Simulation summary

Q: What does DFT (r2SCAN) give for a neutral vacancy on the nickel sublattice in rhombohedral Ni3C (Ni-rich)?
A: The unrelaxed formation energy E_f is 1.60 eV and the Δμ_tot is 0.0 Bohr magnetons.

Q: What does DFT (r2SCAN) give for a neutral In vacancy in AuCu3-type ScIn3 (space group Pm-3m) (In-rich)?
A: The unrelaxed formation energy E_f is 0.69 eV and the Δμ_tot is 0.0 Bohr magnetons.

Task: estimate the DFT (r2SCAN) result for a neutral vacancy on the phosphorus sublattice in Zn2PN3 (space group Cmc21, no. 36) (P-rich).
Answer: unrelaxed formation energy E_f 12.50 eV and Δμ_tot 1 Bohr magnetons

Q: What does r2SCAN+rVV10 give for a neutral vacancy on the cadmium sublattice in CdIn4As4Se (space group R3m, no. 160) (Cd-rich)?
A: The unrelaxed formation energy E_f is 2.96 eV and the Δμ_tot is 0.0 Bohr magnetons.

Task: estimate the DFT (r2SCAN) result for a neutral vacancy on the nitrogen sublattice in TiV3N4 (space group Pm-3m, no. 221) (Wyckoff position 1b (0.5, 0.5, 0.5), in the N-rich limit).
Answer: unrelaxed formation energy E_f 2.05 eV and Δμ_tot 0.0 Bohr magnetons

Task: estimate the DFT (r2SCAN) result for a neutral N vacancy in Al6C3N2 (space group R-3m) (N-rich).
Answer: unrelaxed formation energy E_f 5.21 eV

Q: What does DFT (r2SCAN) give for a neutral Si vacancy in Nb5Si3 (space group P63/mcm) (Si-rich)?
A: The unrelaxed formation energy E_f is 4.26 eV and the Δμ_tot is 0.0 Bohr magnetons.

Q: What does DFT (r2SCAN) give for a neutral vacancy on the oxygen sublattice in h-YInO3 (Wyckoff 4b, x = 1/3, y = 2/3, z = 0.24, under oxygen-rich conditions)?
A: The unrelaxed formation energy E_f is 4.41 eV and the Δμ_tot is 0.0 Bohr magnetons.

Task: estimate the DFT (r2SCAN) result for a neutral Bi vacancy in Ba4BiInO8 (space group Cmmm) (Bi-rich).
Answer: unrelaxed formation energy E_f 10.37 eV and Δμ_tot 1 Bohr magnetons

Task: estimate the DFT (r2SCAN) result for a neutral vacancy on the nickel sublattice in MoNiP8 (space group P-31c, no. 163) (Ni-rich).
Answer: unrelaxed formation energy E_f 4.06 eV and Δμ_tot 0.0 Bohr magnetons

Q: What does DFT (r2SCAN) give for a neutral vacancy on the nitrogen sublattice in Nb3Cr3N (space group Fd-3m, no. 227) (N-rich)?
A: The unrelaxed formation energy E_f is 3.80 eV and the Δμ_tot is -0.1 Bohr magnetons.

Q: What does DFT (r2SCAN) give for a neutral La vacancy in LaIr2Si2 (space group P4/nmm) (La-rich)?
A: The unrelaxed formation energy E_f is 4.72 eV and the Δμ_tot is 0.0 Bohr magnetons.